Calculations on FeNiSe [P3̄m1, No. 164] (with the lattice vectors of FeNiTe) with rev-vdW-DF2 (remark: doubtful: a control may not isolate what it is meant to, or may not be quite as described) yield a magnetocrystalline anisotropy energy (MAE, easy axis positive) of 0.013 meV/atom and a MCA energy density (+ easy axis, − easy plane) of 0.120 MJ/m³.

With HSE06, we obtain for HfAlN [P4/nmm] (remark: without LO-TO splitting) a highest phonon wavenumber at q = 0 (without LO–TO splitting) of 538 cm⁻¹.

Calculations on IrCuC4 [Cmmm] with HSE06 yield a formation energy per atom of 2.38 eV per atom.

With PBEsol, we obtain for TbCo₄Au [F4̄3m, No. 216] a formation energy per atom of -0.15 eV per atom.

With rVV10, we obtain for oxammite (C₂H₁₀N₂O₅) a directionally averaged hole effective mass (harmonic mean) of 4.369 m_0.

Calculations on Mn₂CoAl [F4̄3m, No. 216] (-0.75% isotropic strain within the (110) plane) with MACE-MPA-0 (machine-learned potential) yield a strain-induced change in total energy of 1.202 meV/atom and a mean in-plane stress (negative in compression) of -2.253 GPa.

With r2SCAN, we obtain for KAuS₂ [Cmcm, No. 63] an electron effective mass m* of 0.56 m_0.

With PBE0, we obtain for TlCrO2Cl2 [Pmm2] (spins alternating (100) planes) a magnetic moment per atom of 0.00 Bohr magnetons per atom.

Calculations on Sc₅Pt₄Sn [P4/mmm, No. 123] (uniaxially strained by +1.6% along [100]) with PBEsol (remark: doubtful: the k-mesh, or the interpolation on it, may be too coarse) yield a strain-induced change in total energy of 0.057 meV/atom and a uniaxial stress (+ tensile, − compressive) of 0.244 GPa.

With rev-vdW-DF2, we obtain for Nb2MoSe4Te2 [P3m1] (-1% uniaxial strain along [1-100]) a cell volume per atom of 23.7 A^3/atom.

With rVV10, we obtain for C₂₀H₂₈F₂O₄ [P2₁/c, No. 14] a formation energy per atom of -0.35 eV per atom.

With HSE06, we obtain for LaZn₄Ga₂ [Cmmm, No. 65] (pressure: 10 GPa) a computed bandgap energy of 0.00 eV.

With PET-OMAD-S (machine-learned potential), we obtain for La4AgZn2Al [C2/m] (R-3m order) a cell volume per atom of 25.6 A^3/atom.

Calculations on LiCd₂GaTe₄ [I4̄, No. 82] with HSE06 yield a computed bandgap energy of 1.85 eV.

With SevenNet-l3i5 (machine-learned potential), we obtain for Al2BNP2 [Cm] a cell volume per atom of 13.6 A^3/atom.

Calculations on CO₂ [Pbcn, No. 60] (pressure: 3 GPa) with r2SCAN+D3(BJ) yield an electron effective mass m* of 0.76 m_0.

With HISS+SOC, we obtain for Sc4SiSe2S [Fmmm] a computed bandgap energy of 0.00 eV.

With MACE-MPA-0 (machine-learned potential), we obtain for MgNiN [P4/mmm, No. 123] a softest optical mode frequency at q = 0 (negative if unstable) of 159.7 cm⁻¹.

With PBEsol, we obtain for In₂AlN₂As [P3m1, No. 156] a cell volume per atom of 17.4 A^3/atom.

With MACE-MPA-0 (machine-learned potential), we obtain for Sc₂TiAs₃ [P3̄m1, No. 164] a formation energy per atom of -1.19 eV per atom.

Calculations on Ga2Al2PSb3 [P1] (P1 order with 42% unlike pairs) with PBEsol yield an electron effective mass m* of 0.08 m_0.

With HSE06, we obtain for PbTiO₃ [Amm2, No. 38] a computed lowest direct bandgap of 3.525 eV and a directionally averaged hole effective mass (harmonic mean) of 0.458 m_0.

With MACE-MPA-0 (machine-learned potential), we obtain for YCo₂NiGa₄ [R3̄m, No. 166] (uniaxially strained by -1.5% along [0001]) a cell volume per atom of 15.1 A^3/atom.

With LDA, we obtain for CdGe₂ZnO₄ [Cmmm, No. 65] an electronic DOS in a window of about ±0.2 eV centered on the Fermi energy of 0.073 states/eV per atom.

With PET-OMAD-S (machine-learned potential), we obtain for Ruddlesden-Popper Ba₂SnO₄ [I4/mmm, No. 139] (uniaxially strained by +1% along [110]) a strain-induced change in total energy of 0.740 meV/atom and a uniaxial stress (+ tensile, − compressive) of 1.435 GPa.

Calculations on Ag₇In [Fmmm, No. 69] with HSE06 (remark: without LO-TO splitting) yield a highest phonon wavenumber at q = 0 (without LO–TO splitting) of 152 cm⁻¹.

Calculations on Ca₃ZrTi₂O₉ [P3̄m1, No. 164] with r2SCAN yield a directionally averaged hole effective mass (harmonic mean) of 1.327 m_0.

Calculations on Co₂Al₃ [I4/mmm, No. 139] with PBEsol+SOC yield an electronic DOS in a window of about ±0.2 eV centered on the Fermi energy of 0.448 states/eV per atom, a largest local spin magnetic moment μ_spin of 0.563 μB and a maximum absolute local orbital moment of 0.025 μB.

Calculations on FePt₆Zn [P4/mmm, No. 123] with rMS-RPBEl (remark: doubtful: it includes the strain energy of another functional's geometry) yield a formation energy per atom of -0.32 eV per atom.

Calculations on Bi₃SbSeTe₅ [R3m, No. 160] (pressure: 2 GPa) with MACE-MPA-0+D3(BJ) (machine-learned potential) yield a cell volume per atom of 31.0 A^3/atom.

With PBEsol, we obtain for Sc₂InS [P6₃/mmc, No. 194] a bulk modulus B of 83 GPa.

With PET-OMat-S (machine-learned potential), we obtain for Hf4Fe3Co [Pmmm] (remark: without LO-TO splitting) a highest phonon wavenumber at q = 0 (without LO–TO splitting) of 204 cm⁻¹.